Calculated properties

formula; symmetry; case; functional; remark; electron affinity [eV]; lab value
hafnium dioxide (HfO2); #137; (100) surface, slab thickness = 7.2 Å; revPBE; -; 1.9; HfO2 (phase not stated): electron affinity = 2.5 eV
corundum-type indium sesquioxide(0001) slab; #167; slab thickness = 4.9 Å; PBE0@PBE; -; 3.9; In2O3 (Ia-3): electron affinity = 4.5 eV
Ga2NAs(100) slab; #31; slab thickness = 3.6 Å; r²SCAN; -; 3.3; -
Ga2SeS; #156; isolated sheet, 2-layer-thick film; HSE06@PBE; doubtful; 3.8; -
BiAlO3(11-20) slab; #148; slab thickness = 10.1 Å; PBE+D3(BJ); -; 3.4; -
AlGaO3(0001) slab; #148; slab thickness = 17.9 Å; r²SCAN; -; 2.7; -
BSb; F-43m; (110) surface, 9.2 Å film; r2SCAN+D3(BJ); -; 4.5; -
ZnPbSe2; #160; isolated sheet, thickness 1 layer; HSE03; doubtful; 4.4; -
AsP(11-20) slab; #160; slab thickness = 5.4 Å; PBEsol; -; 4.7; -
MoWS4; #6; isolated sheet, 2-layer-thick film; revTPSS; doubtful; 4.2; -
GaInSe2; #160; isolated sheet, 3-layer-thick film; PBEsol; doubtful; 5.0; -
GeSb2Se2Te2; #160; isolated sheet, thickness 1 layer; rev-vdW-DF2; doubtful; 4.7; -
SiGe(010) slab; #25; H-capped slab of thickness 21.8 Å; LDA; -; 3.5; -
Al3Cu2AgO6(100) slab; #12; slab thickness = 19.4 Å; PBE+D3; doubtful; 4.9; -
GaP; -; (11-20) film, about 8 Å thick, with Sb for the outermost P; PBEsol; -; 3.8; -
SnSb2Te4; -; neutral tellurium-site vacancy (VTe) (6-fold site) in a sheet, 28-atom supercell; PBE+D3; doubtful; 4.1; -
GaB2N2As(010) slab; #8; slab thickness = 9.1 Å; PBE+D3(BJ); doubtful: the cells may differ in a second way, such as a distortion that only some of them made, so their differences needn't come from the stated change; 3.8; -
wurtzite AlN; P63mc; (10-10) surface, 5.4 Å film; PBEsol+D3(BJ); -; 3.1; AlN (P63mc): electron affinity = 1.9 eV
Ga5PAs4(11-20) slab; #160; slab thickness = 4.0 Å; WC; -; 3.6; -
BiSbSe3(100) slab; #62; slab thickness = 11.6 Å; PBE; doubtful: the k-points may have missed a band edge, or a crossing of bands; 4.4; -
AlB2N3(010) slab; #8; slab thickness = 5.3 Å; PBE; -; 2.7; -
CdZnTe2; Pmn21; (100) surface, 9.0 Å film; BLYP+D3(BJ); -; 3.1; -
rutile (titania); -; (001) surface, slab thickness = 8.8 Å; r²SCAN; -; 3.8; TiO2 (rutile, P42/mnm): electron affinity = 4 eV (single crystal, derived from Au barrier height, assuming effective mass 9 m0, Au Schottky barrier)
NaKH2(110) slab; #123; slab thickness = 12.8 Å; LDA; -; 1.5; -